compound; symmetry; case; functional; remark; result
amorphous InGaZnO4 (cooled at 3 K/ps); -; "O atom (bonded to 3 In and 1 Zn; 3.43 Å from the defect) at an O vacancy (charge +2; the missing O was bonded to 1 In and 2 Ga; nearest metals Ga at 2.2 Å, In at 2.5 Å, Ga at 2.7 Å, Ga at 3.2 Å and In at 3.7 Å)"; LAK on r2SCAN geometries; "such values missed their lab check; a learned potential made the glass; includes a lasting rearrangement of the glass; the sign means little, as η is near 1"; oxygen-17 quadrupolar coupling C_Q -2.44 MHz
O_i in a-Ga-Zn-O (Ga:Zn = 1:2); -; at a site where it rests at charge 0 as a peroxide ion, with O bonded to Ga at 1.89 Å, Zn at 2.03 Å, and O bonded to Zn at 2.05 Å, Zn at 2.23 Å, Zn at 2.24 Å, Fermi level at the conduction band minimum, against ½O2; r2SCAN meta-GGA; "a learned potential made the glass; not checked against measurements, and a related check on crystals missed; one site in one model"; "formation energy in charge state 0 0.47 eV; formation energy in charge state -2 -1.78 eV"
diamond(111), with one H on each top C atom; -; reaction C-H* + Hf(NMe2)4 → C-Hf(NMe2)3* + HNMe2 (ligand exchange on a hydrogen-ended surface), 0.88 nm² cell; r2SCAN+rVV10; crowded by its periodic images; ΔZPE_ads before reaction 0.01 eV
WSi2 (tungsten disilicide); I4/mmm; randomly distributed substitutional W on Si sites, 3.2 per 100 lattice sites, or 5% of the Si sites; DFT (PBEsol); -; "volumetric mass density 10.4 g/cc; relative volume difference from the pristine crystal with the same number of sites (uncertain by 0.5 percentage points or more) 1.6 %"
gaseous HfI3; -; name: hafnium triiodide; r2SCAN-D4//ωB97X-D3(BJ); "not checked against measurements; probably a little low, as the bonds to iodine come out too short"; vertical electron affinity 1.23 eV
monoclinic Hf0.5Zr0.5O2 (P21/c) alloyed with Si at 6.25% of the metal sites; -; stress-free, one quasi-random Hf15Zr15Si2O64 cell; HSE06 hybrid DFT; not checked against measurements; "minimum pseudocubic lattice parameter 5.118 Å; intermediate pseudocubic lattice parameter 5.139 Å; longest pseudocubic axis 5.351 Å"
uncovered Pt(111) substrate; -; one impact of a neutral 6.8 eV Xe atom, incident at 30° from the normal, on a line that passes 0.83 Å from Pt at the top and 1.94 Å from Pt at the top, slab at 0 K, at the moment of the greatest force on the projectile; PBEsol on r2SCAN geometries; "not checked against measurements; one trajectory, not a mean"; potential energy change ΔE_pot from the resting slab and far-off projectile 3.39 eV
zinc-blende aluminum arsenide; -; C_As-V_As complex, in its lowest form at each charge; r2SCAN meta-GGA; "the pair may not be bound; not checked against measurements"; "trap level E_t − E_v (0/−2) 1.49 eV; linear pressure coefficient of ε(0/-2) − E_VBM -29 meV/GPa; d[E_C − ε(0/-2)]/dP 9 meV/GPa"
amorphous Si3N4 with 4.3 NH2 and 4.3 NH per nm², carrying the product of Ru(dmbd)(CO)3 → Ru(dmbd)(CO)2* + CO; -; reaction Ru(dmbd)(CO)2* + H2 → Ru(dmbd)(CO)2(H2) (which leaves the surface), 1.16 nm² cell; r2SCAN+rVV10; "one patch of a glass that a learned potential made; the slab has a lower form"; "d_TS(Ru–H) of the bond formed in the reaction 2.25 Å; d_TS(Ru–N) of the bond cleaved in the reaction 3.33 Å; lower bound for the imaginary normal-mode frequency of the first-order saddle point 140 cm-1; ZPE(TS) − ZPE(separated reactants) 0.03 eV"
reaction TiI* + H* → Ti* + HI* on Si-terminated TiSi(210) (axes b < c < a); -; -; optB88-vdW//rev-vdW-DF2; "the same calculation in rev-vdW-DF2 missed its lab check; probably too high; no saddle, and the path may rise further"; ΔE_max of the proposed path vs. separately adsorbed reactants 2.37 eV
zinc-blende aluminum phosphide; -; Co_Al, charge -1, 3 unpaired electrons, no free-carrier scattering, 1e20 defects/cm³; HSE06 (partly with r2SCAN force constants) + T-matrix and Boltzmann transport; "the same calculation in r2SCAN missed its lab check on dopants that give free carriers; leaves out scattering by the defect's spin or reorientation"; "mean phonon-defect scattering rate τ⁻¹ at 1 THz from the mass perturbation V_M alone 0.051 ns⁻¹; mean phonon-defect scattering rate τ⁻¹ at 1.5 THz from the mass perturbation V_M alone 0.32 ns⁻¹; mean phonon-defect scattering rate τ⁻¹ at 2 THz from the mass perturbation V_M alone 1.4 ns⁻¹; mean phonon-defect scattering rate τ⁻¹ at 3 THz from the mass perturbation V_M alone 25 ns⁻¹; mean phonon-defect scattering rate τ⁻¹ at 4 THz from the mass perturbation V_M alone 51 ns⁻¹; mean phonon-defect scattering rate τ⁻¹ at 6 THz from the mass perturbation V_M alone 28 ns⁻¹"
atomic Si adsorbed on Si-terminated tetragonal MoSi2(112) precovered with 16.9 Si per nm²; -; 1.24 nm² cell; optB88-vdW//rev-vdW-DF2; "the same calculation in rev-vdW-DF2 missed its lab check on clean surfaces; the surface itself rearranges; the layer rearranges into a lower form than its reference"; "energy of formation from SiH4(g) and H2(g) -0.04 eV; change in adsorbate binding energy from the clean surface (positive = weakened, negative = strengthened) -0.02 eV"
amorphous HfO2 with 6.7 OH per nm²; -; full inhibitor layer of acetylacetone (enol) (bound by Hacac + OH* → C5H7O2* + H2O), 1.19 nm² cell, 3.3 molecules per nm²; optB88-vdW//r2SCAN+rVV10; "r2SCAN+rVV10 missed its lab check on layers' densities and losses; one patch of a glass that a learned potential made"; "layer-averaged reaction energy per molecule -0.64 eV; re-adsorption reaction energy of the least strongly bound molecule -0.42 eV"
wurtzite GaN; P63mc; interstitial O, in its lowest form at each charge; HSE06 hybrid DFT; not checked against measurements; "P_min (q = -2, E_F at VBM), lowest principal value of the elastic dipole tensor P_ij (P > 0 for expansion) 11.1 eV; elastic dipole P_mid (intermediate eigenvalue, positive for outward expansion of the crystal), charge -2, E_F = VBM 11.1 eV; maximum eigenvalue of the elastic dipole tensor P_ij for q = -2 and E_F = E_VBM (positive = expansive) 17.5 eV"
non-crystalline In–Ga–Zn oxide with [In]:[Ga]:[Zn] = 3:1:2; -; "O atom (bonded to 1 In, 1 Ga and 2 Zn; 2.89 Å from the defect) at an O vacancy holding one H (charge +1; as H on metal; the missing O was bonded to 2 In, 1 Ga and 1 Zn; nearest metals Zn at 2.0 Å, In at 2.1 Å, Ga at 2.3 Å, In at 2.5 Å and Zn at 3.2 Å)"; r2SCAN meta-GGA; "such values missed their lab check; a learned potential made the glass"; "oxygen-17 quadrupolar coupling C_Q -2.01 MHz; EFG tensor asymmetry 0.21"
dimerized Ge(100) (2×1) with a monolayer of H, one on each dimer atom; -; "surface Ge atom (bonded to 4 Ge; 1.3 Å below the surface's top heavy atom; one of 8 alike)"; r2SCAN on r2SCAN+rVV10 geometries; -; "Ge Bader charge (ground state) -0.01 e; net Bader charge of the core-ionized germanium atom, core-hole charge included -0.37 e"
the intermediate in the aqueous cleavage of the Si-C bond of Si(OH)2F-CH2SiH3 (a cluster model of SiC or SiCO) by F⁻; -; "3 further explicit waters, etchant at 1 mol/L, associative path; at this point: adduct"; ωB97M-V/SMD//B3LYP-D4; -; "Wiberg index of the scissile Si–C bond to the leaving group 0.73; intrinsic atomic orbital partial charge on the central silicon atom 1.86 e; leaving-carbon IAO charge -1.12 e"
non-crystalline In–Ga–Zn oxide with [In]:[Ga]:[Zn] = 1:1:4; -; "O atom (bonded to 4 Zn; 3.25 Å from the defect) at an O vacancy (charge +2; the missing O was bonded to 1 Ga and 3 Zn; nearest metals Zn at 1.8 Å, Zn at 2.3 Å, Zn at 2.3 Å, Ga at 2.3 Å and Ga at 3.2 Å)"; r2SCAN meta-GGA; "not checked against measurements; a learned potential made the glass; includes a lasting rearrangement of the glass; without the cell's charged background, about 0.2 eV higher per unit of positive charge; with the core hole its sign may differ"; "initial-state ΔBE(O 1s) vs. the O mean in the defect-free film 0.24 eV; initial-state oxygen 1s core-electron binding energy minus that of the same atom without the defect 0.24 eV"
α-cristobalite SiO2 cut along the (101) plane and hydroxylated to 4.9 Q³ Si–OH groups per nm²; -; "etch step (*O)2SiF2 + PF5(g) → (*O)SiF3 + *OPF4 (PF5 breaking the Si-O back bond; once the site has reacted with 1 HF), 1.63 nm² cell"; rev-vdW-DF2//r2SCAN+rVV10; not checked against measurements; "ΔE_ads prior to reaction (< 0 when bound) -0.25 eV; E(product) − E(separated reactants) 0.46 eV; reaction energy E_rxn of product formation at the best site located, referenced to infinitely separated reactants 0.29 eV"
N vacancy with added 2 F near the interface of Al2O3 on GaN(0001); -; 1.5 Å into the GaN from interface 1, the Ga face, (0001), of GaN against Al2O3; HISS; "one site in one model; the defect moves or rebonds away from this site; includes a wider rearrangement of the stack; not checked against measurements"; "total detachment energy of 2 F to free atoms at unchanged charge state +1 8.61 eV; binding energy (positive if bound) relative to 2 free F atoms (Fermi level at the VBM of GaN) 4.79 eV; binding energy (positive if bound) relative to 2 free F atoms (Fermi level at mid-gap of GaN) 8.61 eV"
Si–C bond cleavage in the SiC or SiCO cluster model Si(CH2SiH3)(OH)2-CH2SiH3 by F⁻ in aqueous solution; -; 3 further explicit waters, etchant at 1 mol/L, associative path; ωB97M-V/SMD//B3LYP-D4; "this method missed its lab check; the change with temperature is unreliable"; "free energy of activation ΔG_act (80 °C, max. rise from reactants or any prior minimum) 153.3 kJ/mol; log10 of the per-bond transition state theory rate in s⁻¹ at 80 °C in 1 M etchant -9.8"
NH3* on Co(0001); -; 0.85 nm² cell; harmonic free energies on RPBE//rev-vdW-DF2; "not checked against measurements; rough, and ignores reactions"; "equilibrium coverage at 200 °C and 10 Pa NH3 0.0 per nm²; equilibrium coverage at 300 °C and 10 Pa NH3 0.0 per nm²; equilibrium coverage at 400 °C and 10 Pa NH3 0.0 per nm²"
[As(OH)2(H2O)]⁺(aq); -; trigonal pyramidal, singlet; B3LYP-D4/C-PCM with no outer waters; -; maximum harmonic frequency ω_max 3737 cm-1
amorphous SiN:H network in which H makes up 20% of the atoms (Si44N62H26 cell); -; reaction Si-H + H2 → Si-H + H2 of one molecule with one Si-H bond, at one 1.48 Å bond picked as typical, with the attacked Si bonded to 1 H and 3 N, and the leaving H to 1 Si, at the transition state; r2SCAN+rVV10; "the glass is a bond-switching model; other bonds change too"; "Bader charge on Si at the site of attack 3.07 e; q_Bader(leaving H) -0.35 e; Bader charge on the attacking H atom of the molecule -0.50 e; Bader charge on the transferred H atom 0.07 e"
tetragonal (P42/nmc) Hf0.25Zr0.75O2 with Gd on 12.5% of the cation sites and compensating vacancies on 3.12% of the O sites; -; stress-free, one quasi-random Zr21Hf7Gd4O62 cell; DFT (PBEsol); "not checked against measurements; the tetragonal cell is distorted, and is tetragonal only on average"; "minimum pseudocubic lattice parameter 5.122 Å; intermediate pseudocubic lattice parameter 5.124 Å; longest pseudocubic axis 5.146 Å"
wurtzite CdS; P63mc; interstitial F; r2SCAN+rVV10 with HSE06 band edges; a lower state may be missing; "trap level E_t − E_v (+1/−1) 0.31 eV; trap depth E_c − E_t (+1/−1) 1.92 eV"
gaseous GaC5Cl2H11O2 in the saturated vapor over solid Ga2(mmp)2Cl4; -; molecular crystal, space group P21/c, 2 formula units per primitive cell; rev-vdW-DF2; "this method missed its lab check on differences between like compounds; melting and decomposition are ignored; this method overstates metal-organics' vapor pressures, on average over tenfold; this functional's sublimation energies depend on the pseudopotentials"; mole fraction at the temperature giving a vapor pressure of 1 Torr 0.050
gas-phase dissociative ionization e⁻ + PGMEA → CH3OCH2CH(CH3)OCO + CH3⁺ + 2 e⁻; -; parent molecule: 1-methoxy-2-propyl acetate; B2GP-PLYP-D3(BJ)//ωB97X-D3(BJ); this method's mean absolute error is over its lab check's limit; 0 K thermochemical threshold energy 13.67 eV
O dangling bond (backed by one Ge) near the interface of GeO2 on Ge(001); -; 5.0 Å into the amorphous GeO2 from interface 2, total charge 0, reaction: O-H + H′2 → O-H′ + HH′; r2SCAN meta-GGA; "one path at one site in one model; not checked against measurements"; "forward barrier height 2.78 eV; reverse barrier 2.78 eV; reaction energy, ΔE 0.00 eV"
aqueous cleavage of the Si-O bond of Si(OH)-O at a corner of the prism Si6O9, on the edge between its two triangles, whose other corners bear H (a cluster model of SiO2) by acid hydrolysis with H3O⁺; -; 3 further explicit waters, etchant at 1 mol/L, associative path; ωB97M-V/SMD//B3LYP-D4; "this method missed its lab check; probably too high, as the hydronium must stay beside the bond"; "Gibbs energy change ΔG for forming the prereaction complex from the separated reactants at 25 °C 35.2 kJ/mol; Gibbs energy of activation Δ‡G for TS1 measured from the isolated reactants (formation of the Si-O bond, 25 °C) 77.7 kJ/mol; relative free energy ΔG of the adduct IM1 at 25 °C (separated reactants taken as zero) 75.7 kJ/mol; G(TS2) − G(separated reactants) for H transfer at 25 °C 99.0 kJ/mol; relative Gibbs energy of the adduct INT2 (25 °C, separated reactants as zero) 98.6 kJ/mol; ΔG_PC relative to isolated reactants (T = 25 °C) 44.6 kJ/mol"
cyclo[C(C(CH3)2)CHCHC(CH3)CHCH](ads) on Ru(0001); -; -; optB88-vdW//rev-vdW-DF2; the same calculation in rev-vdW-DF2 missed its lab check; energy of formation from CH4(g) and H2(g) 5.99 eV
molybdenite (molybdenum disulfide); P63/mmc; Ag_Mo; HSE06 hybrid DFT; a further charge may be stable; highest thermodynamically stable charge state 0.00 e